| Crystal | Symmetry | System | Theory | Remark | Result |
|---|---|---|---|---|---|
| K3V5O14 | P31m | Ta substituting for V (4-fold site), 1 in 10 | DFT-LDA | - | computed widest gap near the Fermi level 2.028 eV; computed gap between filled and empty levels 2.028 eV |
| Mg2Y3Au3Zn | Cm | - | r²SCAN | - | density of states within about 0.4 eV of the Fermi level 0.683 states/eV per atom |
| Pb2GeBr6 | #162 | Sb on the Pb site, 1 in 6 | DFT-LDA | doubtful: it includes the strain energy of another functional's geometry | substitution energy 2.2 eV |
| Ta2Se | P4/nmm | W substituting for Ta (14-fold site), 1 in 16 | rMS-RPBEl | - | density of states within about 0.4 eV of the Fermi level 0.592 states/eV per atom |
| Ag4Cu | P4/nmm | (100) surface, 11.4 Å film | GGA-PBEsol | - | density of states within about 0.2 eV of the Fermi level 0.313 states/eV per atom |
| zirconium telluride Zr3Te | #123 | - | GGA-PBEsol | - | density of states within about 0.4 eV of the Fermi level 0.918 states/eV per atom |
| tin nickel fluoride Sn2NiF6 | - | 2D slab | HSE | - | electron affinity 3.0 eV |
| Mg2Ga2S2Se3 | P-3m1 | sheet, 2 layers | r2SCAN+rVV10 | - | computed smallest direct gap 1.234 eV |
| akimotoite (MgSiO3) | R-3 | Zr substituting for Mg, 1 in 8 | PET-OMat-S (machine-learned potential) | - | substitution energy 4.1 eV |
| Pb2AsI | R3m | S substituting for As, 1 in 7 | r²SCAN | - | lattice constant a 4.365 Å; lattice constant c 24.53 Å; mean distance from the doped site to its 6 nearest neighbours 3.016 Å; change in volume per atom -0.599 % |
| Mn2ZrGe2 | - | (100) film, about 8 Å thick (on the ordered crystal's own axes), with Ti for the outermost Mn | PBEsol+DMFT | - | computed band gap 0.0 eV |
| lanthanum titanium oxide La4Ti3O12 | #148 | Mo on the Ti site (site 2 of 2), 1 in 6 | r²SCAN | - | net spin moment of the cell 2 μB |
| Ag7Cu2In3 | Pm | Cd substituting for In (12-fold site), 1 in 9 | GGA-PBEsol | - | density of states within about 0.4 eV of the Fermi level 0.296 states/eV per atom |
| intermetallic BaMgAgGa | #160 | neutral interstitial Ba, 32-atom cell, from the pure elements | PET-OMat-S (machine-learned potential) | doubtful | formation energy 1.0 eV |
| hafnium zirconium iridium germanide HfZrIr6Ge8 | #8 | - | r²SCAN | - | density 12.44 g/cm³; mean distance to the nearest neighbour 2.500 Å; lattice constant a 11.38 Å; lattice constant b 7.610 Å; lattice constant c 8.374 Å; β of the conventional cell 132.5 ° |
| magnesium cobalt chromium sulfide MgCoCrS4 | #74 | - | GGA-PBEsol | - | largest spin moment on one atom 2.686 μB |
| intermetallic MoIr3(0001) surface | #194 | 4.4 Å film | r²SCAN | - | work function 5.2 eV |
| Rh2Ni3 | Immm | (001) surface, 19.2 Å film | WC | - | computed band gap 0.0 eV |
| VS2H | #160 | - | r2SCAN+D3(BJ) | - | lattice constant a 3.123 Å; lattice constant c 18.51 Å; density 3.698 g/cm³; mean distance to the nearest neighbour 2.093 Å; mean distance from S to its 6 nearest neighbours 2.385 Å |
| intermetallic V2Co2Au | #127 | - | PBEsol+DMFT | - | largest lasting moment of a d shell in the paramagnet 0.310 μB; largest instantaneous moment of a d shell 1.925 μB |
| NiTeS2 | #166 | - | MACE-MPA-0 (machine-learned potential) | - | volume 20 Å³ per atom |
| Hf2SSe3 | #156 | Bi on the Hf site (next to 6 Se), 1 in 8 | r²SCAN | doubtful: it includes the strain energy of another functional's geometry | substitution energy 4.8 eV |
| magnesium lead sulfide Mg2PbS3 | - | (11-20) thin film, about 8 Å thick (on the ordered crystal's own axes), with Sn for the outermost Pb | optB86b-vdW | - | electron affinity 3.6 eV |
| In2Si2O7 | C2/m | Ti substituting for Si, 1 in 6 | DD-PBE0 | - | computed widest gap near the Fermi level 6.032 eV; computed gap between filled and empty levels 6.032 eV |